Formula & Space group & Case & Method & Remark & Result \\
\hline
AlN(10$\bar{1}$0) surface with every topmost Al capped by one NH$_2$ and every topmost N by one H & - & Si atom (in Cl3Si; bonded to 3 Cl, and to 2 N of the surface) of the adsorbed product of the step N-H* + SiCl4 → N-SiCl3* + HCl, at a coverage of 1.08/nm² & r²SCAN ΔSCF on r²SCAN+rVV10 geometries & its lab check passed, but had no case like this; the product may have lower forms & core-level Si 2p3/2 binding energy (from the vacuum level of the adsorbate-free surface, calibrated to one measured line) 106.38 eV \\
hydroxylated monoclinic ZrO2(-111), with 2.3 terminal OH, 2.3 bridging OH and 2.3 H2O per nm² & - & Ga atom (in C2H6Ga; bonded to 2 C, and to 2 O of the surface) of the adsorbed product of the step O-H* + GaMe3 → O-GaMe2* + CH4, coverage 0.75 per nm² & HSE06 ΔSCF on r²SCAN+rVV10 geometries & not checked against measurements; the product may have lower forms & core-level Ga 2p3/2 binding-energy shift (relative to Ga bonded to 3 C in gaseous GaMe3) -1.40 eV \\
NH$_2$OH + GeH(OH)(SiH$_3$)$_2$ → GeH(OH)(ONH$_2$)(SiH$_3$) + SiH$_4$ (in water) & - & non-ionized species at 1 mol·L⁻¹ in pure water, solvent not modeled explicitly & r²SCAN-D4/SMD//B3LYP-D4 & checked against only a few measurements & Gibbs energy of reaction at 25 °C -22.5 kJ/mol \\
clean (111)A surface of GaAs with 2×2 reconstruction & - & reaction Al(CH3)3(g) → Al(CH3)2* + CH3* (dissociative adsorption; Al(CH3)2 goes to the As atom and CH3 to the Ga atom) at two bonded surface atoms (bare Ga and bare As), in-plane supercell area 1.66 nm² & HSE06-D3(BJ)//r²SCAN+rVV10 & r2SCAN+rVV10 missed its lab check on barriers & activation barrier (from the adsorbed state) 0.12 eV; transition-state energy (relative to the separated reactants) -0.92 eV; reverse barrier 0.64 eV; overall barrier (largest rise from any state to a later one) 0.12 eV \\
wurtzite gallium nitride & P6$_3$mc, hexagonal & sulfur-vacancy pair (SN–VGa), charge -1, spin 1/2, about C1 symmetry, nucleus: N with 3 Ga at 1.93 to 1.94 Å, with the most spin & PBEsol on HSE06 geometries & - & isotropic ¹⁴N hyperfine coupling a 22.2 MHz; axial ¹⁴N hyperfine coupling b (A∥ = a + 2b) 27.7 MHz; quadrupole coupling eQVzz/h of ¹⁴N 2.06 MHz; net spin on the atom (in its Voronoi cell) 0.608 electrons \\
the gas-phase oxidative addition IrH(CO)3 + SiH2Cl2 → IrH(SiH2Cl)Cl(CO)3 & - & - & CCSD(T)//ωB97X-D3(BJ) & the same calculation in ωB97M-V missed its lab check on activation energies; its basis overbinds saddles with such heavy atoms, so the barrier is probably too low & activation enthalpy at 298 K (from separated reactants, singlet path) 55.8 kJ/mol \\
SiH$_2$I$_2$ adsorbed on Si-terminated NiSi$_2$(111) precovered with 15.6 Ni per nm² & - & slab cell with a surface area of 1.15 nm² & rev-vdW-DF2 & this method missed its lab check on clean surfaces; an adsorbed state may be short-lived; it may split as it lands & adsorption energy (negative if bound) -2.64 eV \\
N on O's site near the interface of amorphous Al2O3 on amorphous InGa3Zn2O8 & - & 0.7 Å into the amorphous Al2O3 from interface 1, at a site bonded to 3 Al, Fermi level at the VBM of amorphous InGa3Zn2O8, against N2 molecules and O2 molecules & HISS & one site in one model; includes a wider rearrangement of the stack; not converged with the cell's size; not checked against measurements & formation energy (charge +1) 2.82 eV \\
a-Ta$_2$O$_5$ functionalized with OH at 4.7 groups/nm² & - & C atom (in CH3Al; bonded to 3 H and Al) of the adsorbed product of the step O-H* + O-AlMe2* → (O)2AlMe* + CH4 (earlier: AlMe3 monomer binds at O-H and loses Me as CH4), at a coverage of 0.79/nm² & PBEsol ΔSCF on r²SCAN+rVV10 geometries & its lab check passed, but had no case like this; one small patch, and a learned potential made the glass; the surface is metastable, as it has a lower form; the product may have lower forms & core-level C 1s binding energy (from the vacuum level of the adsorbate-free surface, calibrated to one measured line) 288.27 eV \\
θ-Al2O3 & C2/m & Mg on Al's site next to Si on Al's site, charge +1, spin 1/2, on the Al site with 4 O at a mean 1.77 Å and the Al site with 6 O at a mean 1.93 Å, about C1 symmetry, nucleus: O with 2 Al at 1.83 to 1.96 Å and 1 Mg at 2.12 Å, with the most spin & DD-PBE0 on HSE06 geometries & HSE06, which gave the structure, may spread the hole too far & isotropic ¹⁷O hyperfine coupling a -57.9 MHz; axial ¹⁷O hyperfine coupling b (A∥ = a + 2b) -129 MHz; quadrupole coupling eQVzz/h of ¹⁷O -15.0 MHz; net spin on the atom (in its Voronoi cell) 0.863 electrons \\
platinum at the Σ7 (21$\bar{3}$0)[0001] symmetric tilt grain boundary in hcp ruthenium & - & 1 solute atom per 0.61 nm² & r²SCAN & this method missed its lab check & segregation energy from a substitutional site in bulk Ru (negative if bound) (most stable site) -0.49 eV \\
Cl-passivated Ge(111) & - & reaction GeCl2(g) + Cl* → GeCl3* (insertion in a surface bond) at a surface Ge atom, in-plane supercell area 1.25 nm² & RPBE//r²SCAN+rVV10 & not checked against measurements & activation barrier (from the adsorbed state) 1.48 eV; transition-state energy (relative to the separated reactants) 1.63 eV; reverse barrier 0.65 eV; overall barrier (largest rise from any state to a later one) 1.63 eV \\
rhombohedral perovskite lanthanum aluminate & - & interstitial zinc (Zn$_\text{i}$), minimum-energy geometry along the jump path & HSE & rough, as the host's stress is far from linear; not checked against measurements & lowest principal value of the elastic dipole (positive if it expands the crystal) (charge +2, Fermi level at the valence band top) 14.1 eV; middle principal value of the elastic dipole (positive if it expands the crystal) (charge +2, Fermi level at the valence band top) 17.7 eV; highest principal value of the elastic dipole (positive if it expands the crystal) (charge +2, Fermi level at the valence band top) 35.4 eV \\
rutile (titanium dioxide) & - & titanium-site manganese (MnTi), charge 0, spin 3/2, about D2h symmetry, nucleus: Mn with 6 O at 1.90 to 1.93 Å, part of the defect and with the most spin & r²SCAN on HSE06 geometries & not checked against measurements & quadrupole coupling eQVzz/h of ⁵⁵Mn 14.0 MHz \\
diamond (carbon) & - & nitrogen-vacancy pair (NC–VC), charge -2, nearly C3v symmetry, atom: the defect's N, with 3 C as neighbours & PBEsol at r²SCAN's lattice & - & single-atom (Einstein) wavenumber (stiffest axis, with all other atoms held) 938 cm-1 \\
amorphous phase of GeS$_2$ & - & reaction Ge-S + H2 → Ge-H + H-S of one molecule with one Ge-S bond, lowest obtained in a survey of bonds of the same type & rev-vdW-DF2 on r²SCAN+rVV10 geometries & barely checked against measurements; a learned potential made the glass; probably about 0.2 eV too low, to judge by coupled cluster on molecules; a higher saddle may lie on the way & transition-state energy (relative to the free gas and the empty glass) 0.61 eV \\
C substituting for O, with H added, near the a-Al$_2$O$_3$/a-InGaZn$_4$O$_7$ interface & - & in the amorphous Al$_2$O$_3$, 0.3 Å away from interface 1 & TASK & one site in one model; shallow levels aren't counted; the passivant doesn't stay bonded at the defect; a nearby site is lower; a lower state of another sort isn't counted; includes a wider rearrangement of the stack & stable charge with the Fermi level at the VBM of amorphous InGaZn4O7 7 e; stable charge with the Fermi level at the CBM of amorphous InGaZn4O7 -1 e \\
TaI$_5$ adsorbed on the N(CH$_3$)$_2$-precovered Si-terminated TaSi$_2$(10$\bar{1}$2) surface (3.9 N(CH$_3$)$_2$/nm²) & - & slab cell with a surface area of 1.53 nm² & r²SCAN+rVV10//rev-vdW-DF2 & the same calculation in rev-vdW-DF2 missed its lab check on clean surfaces; an adsorbed state may be short-lived; it may split as it lands & adsorption energy (negative if bound) -0.96 eV \\
Hf (hafnium) & P6$_3$/mmc, hexagonal & vacancy-mediated migration of tin, on the Hf sublattice, in a pair with one Hf vacancy & r²SCAN & - & magnetic moment of Sn (at the transition state) 0.01 μB; relaxation volume (at the transition state) -10.0 Å³; shortest Sn-Hf distance (at the transition state) 3.08 Å \\
formation of Al(CH$_3$CH(CH$_2$)CH$_3$)* and CH$_2$CHCH$_2$* from Al(CH$_3$CH(CH$_2$)CH$_3$)(CH$_2$CHCH$_2$)* on the NiAl(100) surface terminated by aluminum & - & - & r²SCAN+rVV10//rev-vdW-DF2 & this method puts whole depositions too far uphill & reaction energy (each species adsorbed separately) -0.75 eV \\
bare Si(111), with adatoms and rest atoms (2×2) & - & Cl atom (in BCl2; bonded to B; one of 2 alike) of reacted BCl3 (split into BCl2 (on Si) and Cl (on Si)), coverage 0.65 per nm² & r²SCAN ΔSCF on r²SCAN+rVV10 geometries & not checked against measurements; the real surface's full reconstruction is left out; other products may be lower & initial-state part of the Cl 2p3/2 shift (relative to Cl bonded to B in gaseous BCl3) -0.15 eV \\
gaseous Ir(CO)(PF3) & - & name: carbonyl(trifluorophosphine)iridium & binary-encounter-Bethe (BEB) theory on G0W0 levels//ωB97X-D3(BJ) & not checked against measurements & electron-impact ionization rate coefficient (Maxwellian electrons, kT = 2 eV) 7.5e-16 m³/s; electron-impact ionization rate coefficient (Maxwellian electrons, kT = 3 eV) 4.7e-15 m³/s; electron-impact ionization rate coefficient (Maxwellian electrons, kT = 5 eV) 2.5e-14 m³/s; electron-impact ionization rate coefficient (Maxwellian electrons, kT = 10 eV) 1.1e-13 m³/s \\
InAs (F-43m) with Ca on 3.12% of the In sites (5.6×10²⁰ cm⁻³) & - & periodic array of neutral dopants, at the undoped r2SCAN+rVV10 lattice, no spin-orbit coupling & HSE06 on r²SCAN geometries & not checked against measurements & Fermi level below the valence band edge (undoped host with as many holes in rigid bands) 0.190 eV; density of states at the Fermi level (undoped host with as many holes in rigid bands) 4.5e+21 per eV per cm³ \\
interstitial N near the interface of HfO2/SiO2 on Si(001) (model 2) & - & 0.3 Å into the amorphous SiO2 from interface 3, the second interface of SiO2 with HfO2, bonded to 1 Hf + 1 O + 1 Si at charge 0, bonded to 1 O + 2 Si at charge -1 & HSE & one site in one model; one charge is only metastable; its depth differs with its charge; this method missed its lab check & transition level above valence band of Si (0/-1) -0.13 eV; transition level below conduction band of Si (0/-1) 1.26 eV; transition level above valence band of amorphous HfO2 (0/-1) 2.61 eV; transition level below conduction band of amorphous HfO2 (0/-1) 2.94 eV; transition level above valence band of amorphous SiO2 (0/-1) 3.46 eV; transition level below conduction band of amorphous SiO2 (0/-1) 4.01 eV \\
reaction Sc(N(CH3)2)3* → Sc(N(CH3)2)2* + N(CH3)2* on Al/Sc-terminated Al3Sc(111) precovered with 3.4 N(CH3)2 per nm² & - & slab cell with a surface area of 2.03 nm² & rev-vdW-DF2 & this method missed its lab check on clean surfaces' barriers; the layer rearranges into a higher form than its reference, and a lower one may exist & energy of the transition state relative to the gas-phase reactant -0.14 eV; energy of the transition state less that on the clean surface, both relative to the gas 1.87 eV \\
amorphous Al2O3 on amorphous InGaZnO4 & - & O atom (bonded to 3 Al at 1.78 to 1.89 Å; 2.9 Å from the defect's centre; 5.3 Å into the amorphous Al2O3 from the other interface) at an O vacancy with added Cl (charge +1; 5.2 Å into the amorphous Al2O3 from the interface) in a stack & HSE06 ΔSCF & atoms' shifts narrowly missed their lab check; one small model of the interface & core-level O 1s binding-energy shift (relative to the same atom without the defect) 0.73 eV \\
HfO$_2$($\bar{1}$11) (monoclinic, chlorinated surface, 9.2 Cl/nm²) & - & ligand transfer Cl* + Si(CH3)3(NMe2) → NMe2* + SiCl(CH3)3, which hands NMe2 to a top Hf atom (originally bonded to 4 O and 3 Cl), 1.31 nm² slab cell & HSE06-D3(BJ)//r²SCAN+rVV10 & not checked against measurements; a far lower form of the product probably exists; includes the strain of a crowded layer & reaction energy (from the separated reactants to the adsorbed products, before desorption) 0.95 eV \\
reaction chd* → cyclo[CH2CHCHCHCHCH]* + H* on Mo(110) precovered with 1.1 PhMe per nm² & - & 1.75 nm² cell, chd: 1,3-cyclohexadiene & rev-vdW-DF2 & this method missed its lab check on clean surfaces' barriers; the clean surface's cell may differ in width & energy of the transition state less that on the clean surface, both relative to the gas 0.16 eV \\
amorphous SiO$_2$ with 4.1 F/nm² & - & ligand transfer F* + AlH(CH3)2 → H* + AlF(CH3)2, which hands H to a top Si atom (originally bonded to 3 O and 1 F), 1.45 nm² slab cell & ωB97M-V//r²SCAN+rVV10 with a CCSD(T) cluster correction & not checked against measurements; one patch of a glass that a learned potential made; the surface is metastable, as it has a lower form & adsorption energy before reaction (negative if bound) -0.70 eV; reaction energy (from the separated reactants to the separated products) -0.50 eV; reaction energy (from the separated reactants to the adsorbed products, before desorption) -0.72 eV; desorption energy of the gaseous product 0.22 eV \\
4H-SiC & P63mc & interstitial Mo, 4H polytype, charge +1, spin 1/2, about C3v symmetry, nucleus: Si with 4 C at 1.83 to 1.88 Å, 3.99 Å from the atom with the most spin, mean of 3 alike & PBEsol on HSE06 geometries & - & net spin on the atom (in its Voronoi cell) 0.007 electrons \\
an O vacancy with 2 N in place of 2 O beside it near the interface of amorphous Al2O3 on β-Ga2O3(-201) & - & 1.1 Å into the β-Ga2O3 from interface 1 & HSE & one site in one model; involves a charge at which two N have bonded as N2 or its anion; the defect moves or rebonds away from this site & net spin moment (charge state +6) 0.00 μB \\
bare (100) surface of MgO & - & ordered monolayer of the sulfonic acid C4H10O3S (R-SO3H → RSO3* + H*, R = butyl, H* on a surface anion) & r²SCAN+rVV10 on rev-vdW-DF2 geometries & this kind of calculation missed its lab check & packing density with the lowest energy per molecule (out of 3.25, 3.79 and 4.55) 3.25 molecules/nm² \\